{"compound": "alpha-cristobalite SiO2 (101) surface carrying 4.9 × 10¹⁴ single silanols/cm²", "system": "band of the Hf-C stretch of CH3 bonded to Hf (mixed with the torsion of OH bonded to Si; one mode per cell) at the reacting site after the step O-H* + HfCp2Me2 → O-Hf(C5H5)2Me* + CH4, cell area 1.6 nm²", "method": "r2SCAN+rVV10", "remark": "not checked against measurements; the product may have lower forms", "infrared intensity per cell for polarization perpendicular to the surface [km/mol]": 0.2}
{"compound": "β-Si3N4(0001) with 6.0 NH2/nm² and 6.0 NH/nm²", "system": "band of the Hf-N stretch of N bonded to two C and Hf (mixed with the skeletal bend at N bonded to two C and Hf; one mode per cell) at the reacting site after the step N-Hf(NH2)(NMe2)2* + NH3 → N-Hf(NH2)2(NMe2)* + HNMe2 (earlier: Hf(NMe2)4 binds at N-H and loses NMe2 as HNMe2, then NH3 replaces the grafted group's NMe2 with NH2, releasing HNMe2), cell area 1.5 nm²", "method": "r2SCAN+rVV10", "remark": "not checked against measurements; the product may have lower forms; less sure, as it couples to atoms that were held", "infrared intensity per cell for polarization perpendicular to the surface [km/mol]": 0.3}
{"compound": "clean Si(001)-2×1", "system": "band of the Si-H stretch of SiH bonded to two Cl and Ge (one mode per cell) at the reacting site after the step SiH2Cl2(g) → SiHCl2* + H* (at the two atoms of one dimer (bare Ge and bare Ge)), 2.4 nm² cell", "method": "rev-vdW-DF2", "remark": "not checked against measurements; the product may have lower forms", "infrared intensity per cell for polarization perpendicular to the surface [km/mol]": 0.1}
{"compound": "amorphous InGaZnO4 surface model (OH coverage = 6.9 nm⁻²)", "system": "band of the O-H stretch of hydrogen-bonded OH bonded to Ga and In (the lower in wavenumber of 2 such; one mode per cell) at the reacting site after the step O-H* + MoO2Cl2 → O-MoO2Cl* + HCl, cell area 1.2 nm²", "method": "r2SCAN+rVV10", "remark": "not checked against measurements; one small patch, and a learned potential made the glass; the product may have lower forms", "infrared intensity per cell for polarization perpendicular to the surface [km/mol]": 17}